crystal	theory	clearing potential Δμ_clear [eV]	distance in μ from phase coexistence [eV]	energy of the segregated relative to the unsegregated state [eV]
germanium in silicon (001) strained by +1% and exposed to antimony at Δμ = −0.2 eV	LDA	-0.925	0.73	-0.0535